rhombohedral Sr₂AsI (space group R3̄m), +3% uniaxial strain along [1-100] by GGA-PBEsol → lowest Γ-point phonon frequency excluding acoustic modes (imaginary reported as negative) 55.30 cm-1
orthorhombic Mo₂RuNi intermetallic (space group Pmmm) by MACE-MPA-0 (machine-learned potential) → bulk modulus B0 241 GPa
WC-type zirconium monosulfide, +1% biaxial strain in the (10-10) plane by HSE → energy relative to the unstrained structure 3.160 meV per atom, half-trace of the in-plane stress tensor (compression negative) 2.865 GPa
tetragonal W₂Al intermetallic (space group I4/mcm) by r²SCAN → density of states within about 0.2 eV of the Fermi energy 0.496 states/eV per atom, orientationally averaged unscreened plasma frequency 3.976 eV, ab-plane unscreened plasma frequency 3.104 eV, c-axis Drude plasma frequency 5.307 eV, ρ × λ (directional average) 15.23 10⁻¹⁶ Ω m², (ρλ)_ab 24.23 10⁻¹⁶ Ω m²